Computed values

| Compound | System | Functional | Remark | log10 of the net rate per site in s⁻¹ at 150 °C, ignoring competing reactions | log10 of the net rate per site in s⁻¹ at 250 °C, ignoring competing reactions | log10 of the net rate per site in s⁻¹ at 350 °C, ignoring competing reactions |
|---|---|---|---|---|---|---|
| amorphous SiO2 surface bearing 4.1 OH groups per nm² | reaction Ru(tmm)(CO)3 → Ru(tmm)(CO)2* + CO (Ru(tmm)(CO)3 = tricarbonyl(trimethylenemethane)ruthenium) at a full inhibitor layer of methanesulfonic acid (bound by MeSO3H + OH* → CH3SO3* + H2O; 3.4 per nm²), less one molecule per cell,, A = 1.45 nm², P = 10 Pa | transition-state theory on HSE06-D3(BJ)//r²SCAN+rVV10 | not checked against measurements; a product has no bond to the surface, and might desorb; one patch of a glass that a learned potential made; the slab has a lower form; with estimated vibrations | -14.8 | -12.2 | -10.5 |